DFT results

Crystal, Space group, Case, Theory, Remark, Result
AlH(CH3)Cl* → Al(CH3)Cl* + H* on Al/Ir-terminated IrAl(110), -, -, harmonic transition-state theory on RPBE//rev-vdW-DF2, no saddle was found on the path, log10 of the backward rate constant in site⁻¹ s⁻¹ at 300 °C and unit coverages 11.7; common logarithm of the reaction probability per molecule striking the surface from the gas at 300 °C 0.0
4H-carborundum, "P63mc, hexagonal", "Ag atom occupying a Si lattice site (Ag_{Si}), lattice site of multiplicity 2 and Wyckoff letter b, bonded to 4 C, bond lengths averaging 1.89 Å", r²SCAN with HSE06 band edges, less sure for a partly filled d or f shell; the host's gap may be too narrow, (0/-) CTL above the VBM 1.69 eV; (0/-) CTL below the CBM 1.45 eV; (-/2-) CTL above the VBM 2.24 eV; (-/2-) CTL below the CBM 0.90 eV
gas-phase reaction Ru(cod)(CO)3 → Ru(cod)(CO)2 + CO, -, "cod: 1,5-cyclooctadiene", r²SCAN-D4//PBE0-D3(BJ), this method missed its lab check, bond dissociation enthalpy at 298 K 149.2 kJ/mol
the aqueous cleavage of the Si-H bond of Si(SiH3)2F-H (a cluster model of silicon) by OH⁻, -, "3 further explicit waters, etchant at 1 mol/L, associative path", PBE0-D3(BJ)/SMD//B3LYP-D4, this method missed its lab check, activation free energy at 25 °C (largest rise from the reactants or any earlier minimum) 37.6 kJ/mol; log10(k_Eyring/s⁻¹) per bond at 25 °C with 1 mol/L etchant 6.2
"SiH3(NiPr2) on fluorinated m-HfO2(-111), surface F density 18.3 × 10¹⁴ cm⁻²", -, "undissociated, 0.76 molecules/nm²", r²SCAN+rVV10, "the surface is metastable, as it has a lower form; a bond of the surface opens", shortest adsorbate–surface H–Hf distance 2.15 angstrom; largest change in d(Si–H) from the free to the adsorbed molecule 0.063 angstrom; largest change in d(Si–N) from the free to the adsorbed molecule -0.030 angstrom; largest change in d(C–N) from the free to the adsorbed molecule 0.011 angstrom
O2 adsorbed on the hydroxylated monoclinic ZrO2 (-111) surface (4.5 bridging OH/nm²), -, "undissociated, 0.75 molecules/nm²", rev-vdW-DF2//r²SCAN+rVV10, not checked against measurements, adsorption energy (negative if bound) -0.19 eV
Zn solute atom at the [001] symmetric tilt Σ5 (310) grain boundary in face-centred cubic Rh, -, "Rh-site substitution, d = 1.8 Å from the GB plane, GB area per solute 0.91 nm²", r2SCAN, this method missed its lab check, segregation energy ΔE_seg from a bulk Rh substitutional site (negative if bound) -0.15 eV
vacuum-separated Hf0.5Zr0.5O2 (201) slab containing 5 cation planes and constructed from the antipolar orthorhombic structure (space group Pbca), -, "pristine surface, alternating planes of hafnium and zirconium, indexed using lattice parameters 10.0, 5.2 and 5.1 Å", PBEsol on r²SCAN+rVV10 geometries, not checked against measurements, energy of the uncleaved crystal above the bulk monoclinic phase (space group P21/c) 40.9 meV per cation
single gas-phase pair of neutral Cr and Ta atoms, -, "most stable electronic state found, E = 0 for the dissociated atoms", scalar-relativistic Hartree-Fock, not checked against measurements, pair interaction energy at an interatomic distance of 0.7 Å 657.6 eV; pair interaction energy at an interatomic distance of 0.8 Å 370.4 eV; pair interaction energy at an interatomic distance of 0.9 Å 214.1 eV
layered hexagonal (held flat) AlN with Mg on 25% of the cation sites and Mo on 8.33% of the cation sites, -, "stress-free, one quasi-random Al32Mg12Mo4N48 cell", HSE06 on r²SCAN+rVV10 geometries, not checked against measurements, "valence-band maximum relative to that of the wurtzite phase, aligned at the anions 0.03 eV; lowest unoccupied level relative to that of the wurtzite phase, aligned at the anions -0.41 eV"
a-SiO2 with an OH site density of 4.1 sites/nm², -, "inhibitor layer of CF3C2H4SH (bound by CF3C2H4SH + OH* → C3H4SF3* + H2O), 1.45 nm² supercell", ωB97M-V//r²SCAN+rVV10, r2SCAN+rVV10 missed its lab check on layers' densities and losses; one patch of a glass that a learned potential made; the full layer is unfavourable at 200 °C and 100 Pa; the slab has a lower form; this layer may not form, "ΔE_rxn per added molecule, 2.8 → 3.4 nm⁻² 0.62 eV; ΔE_rxn per added molecule, 3.4 → 4.1 nm⁻² 0.96 eV"
amorphous InGaZnO4 cooled from the melt at 270 K/ps, -, "O atom (bonded to 2 In and 1 Zn; to 2 In and 2 Zn without the defect; 2.90 Å from the defect) at an O vacancy (charge +2; the missing O was bonded to 1 In, 1 Ga and 1 Zn; nearest metals Zn at 1.7 Å, In at 2.1 Å, Ga at 2.9 Å, Zn at 3.2 Å and Zn at 3.5 Å)", r2SCAN, such values missed their lab check; a learned potential made the glass; includes a lasting rearrangement of the glass, C_Q (e²qQ/h) of ¹⁷O 5.24 MHz; EFG asymmetry parameter η 0.64
Mg/Zr co-doped rocksalt AlN with 8.33% Mg and 8.33% Zr on the cation sites, -, "cell and ions relaxed to zero stress, single Al40Mg4Zr4N48 SQS cell", r²SCAN+rVV10, -, effective coordination number of Al 5.9; mean bond distance of Al to its bonded neighbours 2.040 angstrom; effective coordination number of Zr 5.9; mean bond distance of Zr to its bonded neighbours 2.141 angstrom; effective coordination number of Mg 5.9; mean bond distance of Mg to its bonded neighbours 2.127 angstrom
reaction Ta(N(CH3)2)N* → Ta(N(CH3)2)* + N* on N-terminated ε-TaN(10-11), -, -, harmonic transition-state theory on rev-vdW-DF2, this method missed its lab check on barriers; the saddle has no imaginary mode on a rigid slab, log10 of the forward rate coefficient in s⁻¹ at 200 °C -2.1; log10 of the forward rate coefficient in s⁻¹ at 300 °C 0.4; log10 of the forward rate coefficient in s⁻¹ at 400 °C 2.2; log10 of the backward rate constant in site⁻¹ s⁻¹ at 300 °C and unit coverages 9.0
amorphous hydrogenated silicon carbide (a-SiC:H) containing 42 at.% hydrogen (Si40C44H60 model), -, "reaction Si-C + HF → Si-F + H-C of one molecule with one Si-C bond, for a representative 1.95 Å bond between the Si under attack (bound to 1 H, 3 C) and the leaving-group C (bound to 4 Si, at 108°, 109° and 110° to the bond)", PBE0-D3(BJ) on r²SCAN+rVV10 geometries, not checked against measurements; the glass is a bond-switching model, energy of the molecular precursor state relative to the gas-phase molecule plus the empty glass -0.06 eV
adsorbate-free Ge-terminated Si(001) surface with 2×1 periodicity, -, "reaction GeH4(g) → GeH3* + H* (dissociative adsorption) at the two atoms of one dimer (bare Ge and bare Ge), 2.36 nm² surface cell", HSE06-D3(BJ)//r²SCAN+rVV10, r2SCAN+rVV10 missed its lab check on barriers, "Ea (relative to the adsorbed state) 0.67 eV; saddle-point energy relative to the separated reactants 0.21 eV; reverse reaction barrier 2.02 eV; Ea,overall (largest energy increase from any state to a later one) 0.67 eV"
SiH3 adsorbed on Ru/Si-terminated CsCl-type RuSi(110), -, surface cell area 0.97 nm², rev-vdW-DF2, -, Φ(θ = 4.1 nm⁻²) 4.99 eV; Bader net charge per adsorbed species (mean) at 4.1/nm² 0.10 e; Φ(θ = 5.1 nm⁻²) 5.02 eV; Bader net charge per adsorbed species (mean) at 5.1/nm² 0.12 e; Φ(θ = 6.2 nm⁻²) 5.03 eV; Bader net charge per adsorbed species (mean) at 6.2/nm² 0.14 e
SiO2 on the polar faces of 4H-SiC, -, added C atom (bonded to 2 C at 1.38 to 1.45 Å and 1 Si at 1.86 Å; 2.4 Å into the 4H-SiC from the interface at the C face (000-1) of 4H-SiC) at interstitial C (charge 0; 2.4 Å into the 4H-SiC from the interface at the C face (000-1) of 4H-SiC) in a stack, HSE06, one small model of the interface, "carbon partial atomic charge (IAO scheme, ground state) -0.29 e"
reaction Ti(cyclo[CCHCHCHCH])* → Ti* + cyclo[CCHCHCHCH]* on Si-terminated C49-TiSi2(021) (axes a < c < b), -, -, optB88-vdW//rev-vdW-DF2, this method puts whole depositions too far uphill, "surface reaction energy ΔE, each adsorbate in its own cell 1.49 eV"
third transition state in the aqueous cleavage of the Si-O bond of Si(OH)3-OSiH3 (a cluster model of SiO2) by water (helped by NH4⁺), -, "3 further explicit waters, etchant at 1 mol/L, associative path; at this point: Si-O breaks", B3LYP-D4/C-PCM, -, distance between the central Si and the leaving O 2.190 angstrom; magnitude of the imaginary vibrational frequency 121 1/cm
cubic tin monophosphide, -, -, PBEsol + Boltzmann transport, the same calculation in r2SCAN missed its lab check, phonon-limited electrical resistivity at 295 K 6.90 μΩ-cm; phonon-limited electrical resistivity at 373 K 8.97 μΩ-cm; phonon-limited electrical resistivity at 673 K 16.8 μΩ-cm
pristine (100) surface of TiN, -, "reaction MoO2Cl2 → MoO2Cl* + Cl* at a full inhibitor layer of hexafluoroacetylacetone (enol) (bound by Hhfac → C5HO2F6* + ½ H2; 2.8 per nm²), 1.78 nm² periodic slab, gas held at 10 Pa", transition-state theory on optB88-vdW//r²SCAN+rVV10, not checked against measurements; an unconfirmed saddle; its electronic state is in doubt; with estimated vibrations, "Arrhenius activation energy of the surface reaction starting from the adsorbed state at 400 °C 0.87 eV; log10[k(400 °C)/s⁻¹] for the adsorbed precursor state reacting 4.0; log10 of the forward turnover frequency in s⁻¹ at 400 °C, neglecting the reverse reaction -6.0"
clean TiO2 anatase (101), -, "ordered monolayer of the thiol C12H26S (R-SH → RS* + H*, R = dodecyl, H* on a surface anion), 3.45 × 10¹⁴ molecules/cm², 2 per cell", rev-vdW-DF2, "protons moved, so the layer isn't quite the equation's product", number of gauche defects in the chains 0 per cell; number of adsorbate–surface bonds averaged over the molecules 1 per molecule; mean molecule–substrate sulfur–titanium bond distance 2.77 angstrom
aqueous oxidation of the Si-P bond of SiH2(OH)-PH2 (a cluster model of phosphorus-doped silicon) by HO2⁻, -, "3 extra explicit H2O, [etchant] = 1 M, multistep oxidation pathway", ωB97M-V/C-PCM//B3LYP-D4, this method missed its lab check, activation free energy at 25 °C (largest rise from the reactants or any earlier minimum) 44.7 kJ/mol; log10(k_Eyring/s⁻¹) per bond at 25 °C with 1 mol/L etchant 5.0